Calculated properties

orthorhombic CsBC7 (Amm2, no. 38), v_B^×, 36-atom cell, μ_i = μ_i(pure element) by PBE+D3(BJ) (remark: doubtful: it includes the strain energy of another functional's geometry) -> defect formation enthalpy ΔH_f 6.7 eV
trigonal Ti3CN2 (P-3m1, no. 164), v_Ti^× (next to 6 N), 24-atom cell, μ_i = μ_i(pure element) by LDA (remark: doubtful: it includes the strain energy of another functional's geometry) -> defect formation enthalpy ΔH_f 5.0 eV
γ-Ge3N4 (Fd-3m), C substituting for N, 12.5% C by PBE -> length of lattice vector a 8.365 Å, mean dopant-site bond length (CN = 4) 2.005 Å, volumetric strain based on volume per atom 1.909 %
Zn2SSe (P3m1), Ga substituting for Zn (next to 3 S and 1 Se), 1 in 18 by r2SCAN -> net magnetic moment of the simulation cell (spin only) 0.926 Bohr magnetons, largest single-site spin moment (m_max) 0.219 Bohr magnetons
orthorhombic TiCo3Al2 (Pmma, no. 51) by optB86b-vdW -> net magnetization 0.1 μB per atom
tetragonal ordered Mg0.5Zn0.5F2 (P-42_1m, no. 113) by PBE -> isotropic shear modulus μ (Hill approximation) 41.13 GPa, isotropic Young's modulus in the Voigt–Reuss–Hill (VRH) scheme 108.0 GPa, second-order elastic constant C11 121.0 GPa, second-order elastic constant C12 82.18 GPa, second-order elastic constant C13 72.15 GPa
Ag2Al3, (001) film, thickness ≈ 10 Å, indices referred to the ordered cell, Sn substituted for the outermost Al by revPBE -> D(E) averaged from about 0.2 eV below to about 0.2 eV above E_F 0.331 states/eV per atom
monoclinic ordered Sn0.5Si0.5O2 (P2_1/c, no. 14) by PBE -> calculated band gap 1.6 eV